Computed values

m-zirconia, Be_Zr, charge -1, spin 1/2, about C1 symmetry, nucleus: O with 3 Zr at 2.06 to 2.12 Å, 2.86 Å from the atom with the most spin | r2SCAN on HSE06 geometries (remark: this charge is never the stable one; in a test radical the isotropic part was over 25% off the all-electron value) | isotropic ¹⁷O hyperfine coupling a -4.75 MHz | axial ¹⁷O hyperfine coupling b (A∥ = a + 2b) -3.07 MHz
monoclinic HfO2 (P21/c), Nb on Hf's site next to Sn on Hf's site, charge -2, spin 1/2, about C1 symmetry, nucleus: O with 1 Hf at 2.01 Å, 1 Nb at 2.02 Å and 1 Sn at 2.25 Å, 2.02 Å from the atom with the most spin | DD-PBE0 on HSE06 geometries | isotropic ¹⁷O hyperfine coupling a 4.24 MHz | axial ¹⁷O hyperfine coupling b (A∥ = a + 2b) -5.01 MHz | quadrupole coupling eQVzz/h of ¹⁷O 1.97 MHz | net spin on the atom (in its Voronoi cell) 0.041 electrons
cubic yttrium oxide, nearest-neighbor Hf_Y–Ge_Y pair, charge -1, spin 1/2, on the Y site with 6 O at a mean 2.28 Å and the Y site with 6 O at a mean 2.28 Å, about C1 symmetry, nucleus: O with 3 Y at 2.14 to 2.21 Å, 3.39 Å from the atom with the most spin | PBEsol on HSE06 geometries | isotropic ¹⁷O hyperfine coupling a -10.5 MHz | axial ¹⁷O hyperfine coupling b (A∥ = a + 2b) -1.80 MHz | net spin on the atom (in its Voronoi cell) 0.025 electrons
cubic indium oxide, nearest-neighbor O_i–Ga_In pair, charge +1, spin 1/2, on the In site with 6 O at a mean 2.19 Å, about C1 symmetry, nucleus: O with 1 O at 1.32 Å and 2 In at 2.23 Å, 1.32 Å from the atom with the most spin | DFT-HSE06 | isotropic ¹⁷O hyperfine coupling a -33.8 MHz | axial ¹⁷O hyperfine coupling b (A∥ = a + 2b) -65.6 MHz | quadrupole coupling eQVzz/h of ¹⁷O -14.4 MHz | field-gradient asymmetry η 0.75 | net spin on the atom (in its Voronoi cell) 0.362 electrons | net s spin on the atom (in its PAW sphere) 0.006 electrons